DFT results

[rev-vdW-DF2] HMe-amd adsorbed on Ir(111), HMe-amd: N,N'-dimethylacetamidine (remark: this method missed its lab check): adsorption energy (negative if bound) = -2.24 eV, formation energy (against CH4(g), NH3(g) and H2(g)) = 2.31 eV
[LDA on r²SCAN+rVV10 geometries] unsupported w-ZnO(0001) film (P6_3mc, 6 cation layers), 2×2 cell, with 2 × (F⁻ added on the positive face and H⁺ added on the negative face) per 36 Å² cell (remark: not checked against measurements; sensitive to the arrangement of H): vacuum level at the polarization's positive face minus that at its negative face = 2.19 eV
[HSE06] an As dangling bond (backed by two Ga and one In) with added H near the interface of Al2O3 on In0.5Ga0.5As(110), 1.0 Å into the In0.5Ga0.5As from interface 2, the lower (110) face of In0.5Ga0.5As against Al2O3 (remark: one site in one model; a lower structure may be missing; not checked against measurements): binding energy (positive if bound) relative to interstitial H 8.0 Å into the In0.5Ga0.5As (Fermi level at the VBM of In0.5Ga0.5As) = 0.82 eV, binding energy (positive if bound) relative to interstitial H 8.0 Å into the In0.5Ga0.5As (Fermi level at mid-gap of In0.5Ga0.5As) = 0.82 eV, binding energy (positive if bound) relative to interstitial H 8.0 Å into the In0.5Ga0.5As (Fermi level at the CBM of In0.5Ga0.5As) = 0.82 eV
[rev-vdW-DF2] β-Si3N4(0001) with 6.0 OH and 6.0 NH per nm², ordered monolayer of the silanetriol C12H12O3Si (O-H* + R-Si(OH)3 → O-Si(OH)2R* + H2O, R = biphenyl-4-yl), 2 molecules per nm², 1 per cell (remark: this kind of calculation missed its lab check; such changes were mostly too negative; the silanes aren't cross-linked): change in work function on coating (the step in the vacuum level, with no band bending) = -1.54 eV
[PBEsol (partly with r²SCAN force constants) + T-matrix and Boltzmann transport] cubic GaAs, F_{i} defect, charge -1, no free-carrier scattering (remark: the same calculation in r2SCAN missed its lab check on dopants that give free carriers; the defect's scattering is probably a little low): lattice thermal conductivity at 300 K (1e17 defects/cm³) = 35.8 W/(m K), lattice thermal conductivity at 300 K (1e18 defects/cm³) = 35.2 W/(m K), lattice thermal conductivity at 300 K (1e19 defects/cm³) = 31.7 W/(m K), lattice thermal conductivity at 300 K (1e20 defects/cm³) = 21.6 W/(m K), lattice thermal conductivity at 300 K (1e21 defects/cm³) = 9.57 W/(m K)
[rev-vdW-DF2] SiF2I on Si-terminated NiSi2(111): shortest bond from adsorbate Si to surface Si = 2.34 Å, F-Si bond length within the adsorbate = 1.60 Å, Si-I bond length within the adsorbate = 2.47 Å
[PBE0-D3(BJ)//ωB97X-D3(BJ)] dipolar dissociation (DD) channel e⁻ + PF4 → F⁻ + [PF3]⁺ + e⁻ (gas phase) (remark: not checked against measurements): thermochemical threshold energy at 0 K = 10.43 eV
[HSE06] 4H-SiC (space group P63mc), interstitial K (remark: this charge state isn't settled): distance from the K atom to its nearest neighbour, C (charge -1) = 2.13 Å
[RPBE] Al substitution for Si at the (113) TB of C54 TiSi2, one solute atom per 0.72 nm², with a the shortest axis and c the longest (remark: not checked against measurements): segregation energy from a substitutional site in bulk TiSi2 (negative if bound) (most stable site) = -0.64 eV
[optB88-vdW//r²SCAN+rVV10] bare Mo(110) surface, Mo(CO)6 adsorbed on a full inhibitor layer of trimethoxy(phenyl)silane (bound by SiPh(OMe)3 → SiC9H13O3* + ½ H2; 1.3 per nm²), 1.54 nm² cell (remark: not checked against measurements): molecular adsorption energy (negative if bound) = -0.87 eV
[LAK on r²SCAN geometries] a-InGaZnO4 (cooling rate 270 K/ps), O atom (bonded to 2 In, 1 Ga and 1 Zn; 3.50 Å from the defect) at an O vacancy (charge +2; the missing O was bonded to 3 In and 1 Zn; nearest metals In at 1.8 Å, Zn at 2.2 Å, In at 2.4 Å, In at 2.6 Å and Zn at 3.3 Å) (remark: such values missed their lab check; a learned potential made the glass; includes a lasting rearrangement of the glass): quadrupole coupling C_Q of ¹⁷O = 3.67 MHz
[PBEsol ΔSCF on r²SCAN+rVV10 geometries] clean NiSi(010) (Pnma setting, b the shortest axis), O atom (bonded to N, and to Si of the surface) of intact adsorbed NO, coverage 0.89 per nm² (remark: not checked against measurements; the thin slab distorts; the surface is metastable, as it has a lower form; at best metastable, as a reacted form is lower): core-level O 1s binding-energy shift (relative to O bonded to 2 H in gaseous H2O, after adding the adsorbate-free surface's work function) = -3.91 eV
[LDA] polar orthorhombic (Pca21) ZrO2 with La on 6.25% of the cation sites and compensating vacancies on 1.56% of the O sites, (111) film at -2% biaxial strain, one quasi-random Zr30La2O63 cell, single domain, axis 1 the long one and 3 along the polarization as counted from fluorite (remark: not checked against measurements): piezoelectric constant d33,f of a clamped film (along its normal) = -6.96 pm/V
[transition-state theory on optB88-vdW//r²SCAN+rVV10] bare TiN(100), reaction Ru(EtCp)2 → C14H17Ru* + H* (by C-H scission, on the surface's metal atoms; Ru(EtCp)2 = bis(ethylcyclopentadienyl)ruthenium) at a full inhibitor layer of 3-hexyne (bound by hexyne → C6H9* + ½ H2; 2.8 per nm²), less one molecule per cell,, 1.78 nm² cell, gas at 10 Pa (remark: not checked against measurements; its electronic state is in doubt; with estimated vibrations): Arrhenius activation energy of the reaction from the adsorbed state (250 °C) = 1.70 eV, log10 of the rate constant of the reaction from the adsorbed state in s⁻¹ (250 °C) = -2.9, log10 of the reverse rate constant in s⁻¹ (250 °C) = 6.5, log10 of the reaction probability per collision (250 °C) = -10.4
[LDA on r²SCAN+rVV10 geometries] a free-standing (010) film of 10 cation layers cut from β (C2/m) Ga2O3, indexed on a 12.2 × 3.0 × 5.8 Å cell, with 2 × (O replaced by 2 F) on each face per 69 Å² cell (remark: not checked against measurements): surface energy (mean of both faces, relative to the crystal and free HF and H2O at 0 K) = 0.74 J/m2, energy relative to the bulk β (C2/m) phase and free HF and H2O at 0 K = 158.8 meV per cation, energy change from the bare film (per O replaced by 2 F, taking up HF and giving off H2O, negative if favorable) = -1.903 eV, magnitude of the difference between its faces' vacuum levels = 0.47 eV
[harmonic transition-state theory on RPBE//rev-vdW-DF2] *Al(C2H5)3Cl + *TaCl4 → *Al(C2H5)2Cl + *Ta(C2H5)Cl4 on Al-terminated Al3Ta(110) (remark: the surface itself rearranges): log10 of the backward rate constant in s⁻¹ (300 °C, per site at unit coverages) = 0.1